Simulation summary

With r2SCAN, we obtain for orthorhombic Ba$_{4}$ZnSi$_{3}$ (space group Pmm2) a formation enthalpy of -0.41 eV atom⁻¹.
With derived from the RPA on the volume (on r²SCAN's orbitals), we obtain for MgB2O4 (space group Pbcn) a mass density ρ within the random phase approximation (RPA) of 2.694 g/cc.
Calculations on trigonal CaCd$_{2}$As$_{2}$ (space group P$\bar{3}$m1) with HSE06 yield a computed band-gap energy of 1.02 eV.
Calculations on orthorhombic BaLaAuS$_{3}$ (space group Cmcm) with r²SCAN+rVV10 yield a formation enthalpy of -1.90 eV atom⁻¹.
With r²SCAN+rVV10, we obtain for monoclinic Cu$_{2}$CdSnTe$_{2}$Se$_{2}$ (space group C2) a formation enthalpy of -0.33 eV atom⁻¹.
With AFQMC on cohesion (with the RPA's size correction), we obtain for LiZnN (space group F-43m) an AFQMC cohesive energy of 3.01 eV atom⁻¹ and a ratio of the correlation contribution to the total cohesive energy of 54.1 %.
Calculations on Ca8As5Br (space group I-4) with r2SCAN yield a shear modulus of 28 GPa and a Young's modulus E of 69 GPa.
Calculations on the (01-18) surface of Ti5Si2C3 (space group R-3m) with r2SCAN yield a γ$_{surf}$ of 2.34 J m-2.
With r2SCAN, we obtain for tetragonal Zr$_{21}$S$_{8}$ (space group I4/m) a density of 6.28 g/cc, a formation energy ΔE$_{cp}$ relative to the most competing phases of 12 meV per atom, a cohesive energy (E$_{coh}$) of 5.96 eV atom⁻¹ and a density of states at the Fermi level of 0.72 per eV per atom.
With r2SCAN, we obtain for wurtzite LiBr (space group P6$_{3}$mc) a highest longitudinal piezoelectric stress constant of 0.29 C m⁻², a d$_{33}$,max of 16.3 pC/N, a maximum piezoelectric voltage constant g$_{33}$ of 327.2 mV m/N, a maximum shear-mode piezoelectric charge coefficient of 22.0 pC/N, a hydrostatic charge constant (d$_{h}$) of 0.3 pC/N and a maximum electromechanical coupling coefficient k_t² of 5.5 %.
Calculations on pyrochlore In$_{2}$Ir$_{2}$O$_{7}$ with r2SCAN yield a density of 9.62 g/cc, a formation energy ΔE$_{cp}$ relative to the most competing phases of 42 meV per atom, a cohesive energy (E$_{coh}$) of 4.86 eV atom⁻¹ and a density of states at the Fermi level of 0.37 per eV per atom.
With r2SCAN, we obtain for monoclinic TiGeO$_{4}$ (space group P2/c) a shear modulus of 119 GPa and a Young's modulus E of 308 GPa.